Simulation summary

With EAM (force field), we obtain for the (10-10) facet of CoAl5 in P-3m1 (7.3 Å slab) a surface energy of 1.10 J/m².

With r²SCAN-L, we obtain for As-site Ge (8-fold site) in La2Ir4InAs3 in P-4m2 (1 of 12 replaced) a density of states within about 0.4 eV of the Fermi level of 0.523 states/eV per atom.

With r²SCAN, we obtain for the (110) facet of RhPtNi2 in P4mm (5.7 Å slab) (remark: doubtful) a work function of 5.09 eV.

With PBEsol, we obtain for a (100)-oriented film of MnNi4Ge (around 11 Å in thickness, indices relative to the ordered structure's axes, outermost Ni exchanged for Pd) a mean distance to the nearest neighbour of 2.487 Å, a height between the outermost atoms of 10.32 Å and a distance from a replaced site to the nearest atom of the rest of the film of 2.577 Å.

Calculations on ScRhNiZn in F-43m with rev-vdW-DF2 yield a density of states within about 0.4 eV of the Fermi level of 0.483 states/eV per atom.

Calculations on KC2N5H4O6 in P1 with LDA (remark: doubtful) yield a mean electron mass of 4.22 electron masses.

Calculations on the (001) facet of ScTiSi in P4/nmm (7.2 Å slab) with optPBE-vdW yield a density of states within about 0.2 eV of the Fermi level of 0.753 states/eV per atom.

Calculations on CaNiSi3 in I4mm with r²SCAN+rVV10 yield a density of states within about 0.4 eV of the Fermi level of 0.262 states/eV per atom.

With PBEsol, we obtain for the (100) facet of Ag2CdGeS4 in I-42m (13.9 Å slab) an ionization potential of 6.15 eV.

Calculations on the (110) facet of Pd2Au8Ag in C2/m (7.8 Å slab) with PBEsol yield a computed band gap of 0.00 eV.

Calculations on Cd-site Pb in CdSnP2 chalcopyrite (1 of 8 replaced) with HSE06 (remark: doubtful: it includes the strain energy of another functional's geometry) yield a substitution energy of 1.84 eV.

With HSE06, we obtain for Cs2Sr2PAs in P4mm a lattice constant a of 5.432 Å and a lattice constant c of 8.211 Å.